Simulation summary

When VMnNiGa (F4̄3m) is calculated with DFT (LDA), the density of states within about 0.4 eV of the Fermi level is 1.010 states/eV per atom.

When a Cd-for-Mg substitution (10-fold site) in BaMg₈Al₄ (I4/mmm) (1/32 substitution) is calculated with DFT (PBEsol), the density of states within about 0.4 eV of the Fermi level is 0.398 states/eV per atom.

We ran DFT (PBEsol) on an Al-for-Co substitution in Fe₆CoGe (P4/mmm) (1/4 substitution) and found that its density of states within about 0.4 eV of the Fermi level is 0.888 states/eV per atom, its spin polarisation near the Fermi level is -17.45 %, its net spin moment of the cell is 55.01 μB and its largest spin moment on one atom is 2.437 μB.

When a neutral missing Ti atom in ordered TiTa₀.₅Nb₀.₅C₂ (I4/mmm) (32 atoms/cell) is calculated with hybrid DFT (HSE06), the density of states within about 0.4 eV of the Fermi level is 0.200 states/eV per atom.

We ran DFT (r2SCAN) on a Zn-for-Pd substitution (site 5 of 5) in MnPd₁₂Au₃ (P4/mmm) (1/24 substitution) and found that its density of states within about 0.4 eV of the Fermi level is 0.919 states/eV per atom, its spin polarisation near the Fermi level is -7.52 % and its largest spin moment on one atom is 4.266 μB.

We ran r2SCAN+rVV10 on a F-for-O substitution in cubic CaMn₇O₁₂ (4.17% F-doped) (remark: not the ground state) and found that its density of states within about 0.4 eV of the Fermi level is 0.151 states/eV per atom, its spin polarisation near the Fermi level is 99.79 %, its net spin moment of the cell is 55 μB and its largest spin moment on one atom is 3.575 μB.

We ran DFT (PBEsol) on a neutral missing Ge atom in IrNi₂Ge (P4/mmm) (32 atoms/cell) and found that its density of states within about 0.4 eV of the Fermi level is 1.041 states/eV per atom, its spin polarisation near the Fermi level is -6.43 %, its net spin moment of the cell is 2.641 μB and its largest spin moment on one atom is 0.191 μB.

When TiNb₂Ge₆ (C222) is calculated with DFT (LDA), the density of states within about 0.4 eV of the Fermi level is 0.337 states/eV per atom.

We ran DFT (r2SCAN) on a Li-for-Ni substitution (next to 3 Co and 9 Ni) in FeCo₂Ni₄ (R3m) (6.25% Li-doped) and found that its density of states within about 0.4 eV of the Fermi level is 0.905 states/eV per atom, its spin polarisation near the Fermi level is -69.83 %, its net spin moment of the cell is 36.31 μB and its largest spin moment on one atom is 2.889 μB.

When V substituting for Nb in NbCo4Al (F-43m) (1 in 4) is calculated with DFT (LDA), the density of states within about 0.4 eV of the Fermi level is 1.221 states/eV per atom, the net spin moment of the cell is 0.000 μB and the largest spin moment on one atom is 0.000 μB.

We ran HISS on Y₂Pd₃ZnSi₄ (P4̄m2) and found that its density of states within about 0.4 eV of the Fermi level is 0.267 states/eV per atom.

We ran DFT (r2SCAN) on a neutral missing Sr atom in SrRhGe₃ (I4mm) (25 atoms/cell) and found that its density of states within about 0.4 eV of the Fermi level is 0.450 states/eV per atom.